strained cells' stresses (r²SCAN+rVV10) run on CdSb2 (space group Pna2_1, no. 33) finished: longitudinal modulus, as AMSET was given it = 61 GPa
strained cells' stresses (r²SCAN) run on KGaSb4 (space group Pnma), temperature: 600, bands: hse06, carriers: holes, doping: 19 finished: longitudinal modulus, as AMSET was given it = 46 GPa
strained cells' stresses (r²SCAN+rVV10) run on RbGaSb4 (space group Pnma), temperature: 600, bands: hse06, carriers: electrons, doping: 19 finished: longitudinal modulus, as AMSET was given it = 50 GPa
strained cells' stresses (r²SCAN+rVV10) run on digallium pentatelluride (space group P2_1/c, no. 14) finished: longitudinal modulus, as AMSET was given it = 39 GPa